Calculated properties

At the ωB97M-V//r²SCAN+rVV10 level, GaN(0001) with OH on three of every four top Ga atoms and H2O on the fourth, with adsorbed Si2H6 (coverage 0.95 per nm², intact) (remark: not checked against measurements; the slab has an unscreened polarization field; the surface is metastable, as it has a lower form) shows an adsorption energy (negative if bound) of -0.35 eV. According to optB88-vdW//rev-vdW-DF2, Ru(CH2CHCHCH2)(CO)3 on H-precovered Ru(0001) (10.1 H/nm²) (1.59 nm² cell) (remark: the same calculation in rev-vdW-DF2 missed its lab check on clean surfaces; a ligand is bound by another atom than usual; the search may have missed a lower arrangement of the layer) has an adsorption energy (negative if bound) of -3.27 eV and a change in adsorption energy from the clean surface (positive if weaker) of 0.74 eV. According to HSE06-D3//r²SCAN+rVV10, HNEt2 adsorbed on bare monoclinic HfO2(-111) (coverage 0.76 per nm², intact) has an adsorption energy (negative if bound) of -1.69 eV. At the HSE06-D3//r²SCAN+rVV10 level, SiH2Cl2 on chlorinated α-phase Al2O3(0001), terminal Cl density 5.1 nm⁻², bridging OH density 5.1 nm⁻² (coverage 0.73 per nm², intact) (remark: not checked against measurements) shows an adsorption energy (negative if bound) of -0.27 eV. At the RPBE-D3//r²SCAN+rVV10 level, SiH2Cl2 on a fluorinated rutile GeO2(110) slab with 5.6 terminal and 5.6 bridging F per square nanometre (coverage 0.93 per nm², intact) (remark: not checked against measurements; depends on the slab's thickness; at best metastable, as a reacted form is lower in r2SCAN+rVV10) shows an adsorption energy (negative if bound) of -0.30 eV. At the r²SCAN+rVV10//rev-vdW-DF2 level, Ti(N(CH3)2)2Cl2 adsorbed on Si/Ti-terminated C54-TiSi2(131) (axes a < b < c) (remark: the same calculation in rev-vdW-DF2 missed its lab check) shows an adsorption energy (negative if bound) of -3.55 eV and a formation energy (against Ti(s), CH4(g), NH3(g), HCl(g) and H2(g)) of -3.24 eV. At the rev-vdW-DF2 level, Al(N(CH3)2)2(Me-amd) adsorbed on Al-terminated NiAl(100) (Me-amd: N,N'-dimethylacetamidinate) (remark: this method missed its lab check) shows an adsorption energy (negative if bound) of -4.03 eV and a formation energy (against Al(s), CH4(g), NH3(g) and H2(g)) of 2.68 eV. At the RPBE//rev-vdW-DF2 level, SiCl4/Si-terminated Mo3Si(110) with an Mo precoverage of 17.7 nm⁻² (1.35 nm² cell) (remark: the same calculation in rev-vdW-DF2 missed its lab check on clean surfaces; an adsorbed state may be short-lived; it may split as it lands) shows an adsorption energy (negative if bound) of 0.00 eV. According to ωB97M-V//r²SCAN+rVV10, N2O adsorption on fluorinated bixbyite In2O3(111), bridging F coverage 3.4 nm⁻² (coverage 0.56 per nm², intact) (remark: not checked against measurements) has an adsorption energy (negative if bound) of -0.50 eV. According to r²SCAN+rVV10, B2H6 adsorbed on a bare GaAs(110) slab (coverage 0.74 per nm², intact) (remark: this method missed its lab check) has an adsorption energy (negative if bound) of -0.34 eV. At the rev-vdW-DF2//r²SCAN+rVV10 level, Ti(NMe2)4 adsorbed on bare rutile SnO2(110) (coverage 0.78 per nm², intact) (remark: not checked against measurements; depends on the slab's thickness; at best metastable, as a reacted form is lower in r2SCAN+rVV10) shows an adsorption energy (negative if bound) of -1.96 eV. At the rev-vdW-DF2 level, Ru(CO)4 adsorbed on Ru/Si-terminated CsCl-type RuSi(110) precovered with 16.5 Ru per nm² (0.97 nm² cell) (remark: this method missed its lab check on clean surfaces; the program warned about an electronic state; an adsorbed state may be short-lived; it may split as it lands) shows an adsorption energy (negative if bound) of -5.41 eV. At the r²SCAN+rVV10//rev-vdW-DF2 level, CH3OH adsorbed on Mo(321) precovered with 7.2 Cl per nm² (1.11 nm² cell) (remark: the same calculation in rev-vdW-DF2 missed its lab check on clean surfaces) shows an adsorption energy (negative if bound) of -1.15 eV and a change in adsorption energy from the clean surface (positive if weaker) of 0.05 eV. According to r²SCAN+rVV10//rev-vdW-DF2, Al-terminated Al3Ta(110) with 17.2 F per nm² preadsorbed plus a further adsorbed F atom (1.4 nm² cell) (remark: the same calculation in rev-vdW-DF2 missed its lab check on clean surfaces; the surface itself rearranges; the layer rearranges into a lower form than its reference; the layer has a lower arrangement that the search missed; may include a further rebuilding of the surface; the layer is metastable) has an adsorption energy (negative if bound) of -4.64 eV and a change in adsorption energy from the clean surface (positive if weaker) of 0.79 eV. At the r²SCAN+rVV10//rev-vdW-DF2 level, Mo(C6H6)2 adsorbate on tetragonal MoSi2(112) (Si termination) precovered with N(CH3)2 at 3.6 nm⁻² (1.65 nm² cell) (remark: the same calculation in rev-vdW-DF2 missed its lab check on clean surfaces) shows an adsorption energy (negative if bound) of -0.85 eV and a change in adsorption energy from the clean surface (positive if weaker) of 0.27 eV. According to optB88-vdW//rev-vdW-DF2, Co(iPr-dad)2 adsorbed on Si-terminated CoSi2(111) precovered with 4.0 CH3 per nm² (1.49 nm² cell, iPr-dad: 1,4-diisopropyl-1,4-diazabutadiene) (remark: the same calculation in rev-vdW-DF2 missed its lab check on clean surfaces) has an adsorption energy (negative if bound) of -1.33 eV and a change in adsorption energy from the clean surface (positive if weaker) of 0.37 eV.